At the r²SCAN ΔSCF level, Na_Zn-H_i in wurtzite ZnO (P6_3mc, #186) (charge 0, atom: Na with 4 O at 2.18 to 2.27 Å, part of the defect) (remark: such values missed their lab check, which had only other elements) shows a Na 1s XPS chemical shift vs. Na on the Zn site (q = -1) of 1.14 eV, an initial-state contribution to the Na 1s core-level shift relative to substitutional Na on the Zn site in charge state -1 of 1.03 eV and a core-hole screening contribution to the Na 1s binding-energy shift with respect to substitutional Na_Zn with charge -1 of 0.11 eV. At the r²SCAN ΔSCF level, B_Si-Na_i in quartz (SiO2) (P3_221, #154) (charge 0, atom: Na with 6 O at 2.14 to 2.54 Å and 1 B at 2.64 Å, part of the defect) (remark: such values missed their lab check, which had only other elements) shows a Na 1s core-level shift with respect to the sodium interstitial in the +1 charge state of -1.40 eV, an initial-state contribution to the Na 1s core-level shift relative to interstitial Na in charge state +1 of -1.36 eV and a final-state relaxation contribution to the Na 1s BE shift (reference: Na interstitial at charge +1) of -0.04 eV.